Calculated properties

Task: estimate the scalar-relativistic ωB97M-V result for an isolated neutral P–Te atom pair (lowest-energy state found, with respect to the isolated atoms) (remark: not checked against measurements).
Answer: pair interaction energy at an interatomic distance of 0.6 Å 858.2 eV, pair interaction energy at an interatomic distance of 0.7 Å 518.8 eV, pair interaction energy at an interatomic distance of 0.8 Å 318.1 eV, pair interaction energy at an interatomic distance of 0.9 Å 202.7 eV, pair interaction energy at an interatomic distance of 1 Å 134.0 eV and pair interaction energy at an interatomic distance of 1.1 Å 90.62 eV

Task: estimate the r2SCAN meta-GGA result for the 12 O atoms (those within 4 Å of the defect) at an O vacancy (charge 0; the missing O was bonded to 4 In; nearest metals In at 1.7 Å, In at 1.9 Å, In at 2.1 Å, In at 2.6 Å and Zn at 3.2 Å) in non-crystalline In–Ga–Zn oxide with [In]:[Ga]:[Zn] = 5:1:3 (remark: not checked against measurements; a learned potential made the glass; it may ionize in a larger cell).
Answer: mean initial-state chemical shift in O 1s binding energy with respect to the same sites in the defect-free host 0.13 eV

Task: estimate the optB88-vdW//r2SCAN+rVV10 result for the reaction C5H15N2OSi* + H* → C5H16N2OSi at a full inhibitor layer of tris(dimethylamino)(methyl)silane (bound by SiMe(NMe2)3 + H* → SiC5H15N2* + C2H7N; 0.7 per nm²) on methylated amorphous SiO2 (a model of SiOCH), with 2.8 Si-CH3 and 1.4 OH per nm² (1.45 nm² cell) (remark: r2SCAN+rVV10 missed its lab check on layers' densities and losses; a higher saddle may lie on the way; from a constrained structure, not a true saddle; one patch of a glass that a learned potential made; the saddle may be that of another motion; the slab may have a lower form).
Answer: activation energy 5.79 eV

Task: estimate the r2SCAN meta-GGA result for WSi2 in I4/mmm (C11b crystal, pulled along [001], hydrostatic confining pressure held at 4 GPa, other stresses relaxed, stress and strain exclude the hydrostatic preload).
Answer: true tensile stress at 1% strain 5.53 GPa, true tensile stress at 2.5% strain 13.0 GPa, true tensile stress at 5% strain 23.3 GPa and true tensile stress at 7.5% strain 31.0 GPa

Task: estimate the HSE06 + transition-state theory with r2SCAN prefactors result for missing oxygen atom in amorphous In-Ga-Zn oxide with In, Ga and Zn in the atomic ratio 2:1:1 (model 2 (171 atoms/cell)) (remark: a learned potential made the glass; not checked against measurements; corrected for the glass's own relaxation).
Answer: Ea(D) of the defect (q = +2, 100–400 °C) 1.03 eV and log10 D0 (cm²/s), q = +2, 100–400 °C -2.2

Q: What does r2SCAN+rVV10 give for the tetragonal (P42/nmc) phase of ZrO2 with cation-site Y on 12.5% of cation sites and anion-site F on 6.25% of anion sites (fully relaxed, single Zr28Y4O60F4 SQS) (remark: this method missed its lab check)?
A: The energy above the polar orthorhombic phase (Pca2_1) is 9.9 meV per formula unit.

Q: What does ωB97X-D3(BJ) give for gaseous Ru(cod)(CO)3 (name: tricarbonyl(1,5-cyclooctadiene)ruthenium)?
A: The zero-point energy EZP is 5.736 eV.

Task: estimate the rev-vdW-DF2 result for the reaction Al(CH3CH(CH2)CH3)2(CH3)* → Al(CH3CH(CH2)CH3)2* + CH3* on Al-terminated Al3Ta(110) (remark: this method missed its lab check).
Answer: saddle-point energy with respect to the gaseous reactant -1.01 eV

Q: What does PW6B95-D3(BJ)//ωB97X-D3(BJ) give for the product complex of the gas-phase ligand exchange Cu(acac)2 + AlH(CH3)2 → CuH(acac) + Al(acac)(CH3)2 (doublet; acac: acetylacetonate) (remark: not checked against measurements)?
A: The enthalpy minus the summed enthalpies of the isolated reactants, all at 298 K is -167.9 kJ mol⁻¹.

Task: estimate the transition-state theory on ωB97M-V//r2SCAN+rVV10 result for (cyclopentadienyl)indium adsorbed on amorphous Al2O3 surface with an OH density of 7.2 nm⁻² (1.11 nm² surface unit cell) (remark: not checked against measurements; one patch of a glass that a learned potential made; the adsorbed molecule has a nearly broken bond; the slab has a lower form).
Answer: Arrhenius E_des for intact molecular desorption at 250 °C 0.91 eV, 150 °C rate constant for desorption as the intact molecule, as log10(k/s⁻¹) 5.9, 250 °C rate constant for desorption as the intact molecule, as log10(k/s⁻¹) 8.0, 350 °C rate constant for desorption as the intact molecule, as log10(k/s⁻¹) 9.4 and 450 °C rate constant for desorption as the intact molecule, as log10(k/s⁻¹) 10.3

Task: estimate the scalar-relativistic PBE0 result for an isolated pair of neutral Pd and Pb atoms (lowest electronic state found, relative to the separate atoms) (remark: not checked against measurements).
Answer: pair interaction energy at an interatomic distance of 0.9 Å 498.5 eV, pair interaction energy at an interatomic distance of 1 Å 317.4 eV and pair interaction energy at an interatomic distance of 1.1 Å 205.5 eV

Task: estimate the r2SCAN with HSE06 band edges result for substitutional Pd on the Cu site (Pd_Cu) in cuprite Cu2O (remark: such peaks were too low in GaN).
Answer: emission peak energy for radiative electron capture in charge state +1 1.27 eV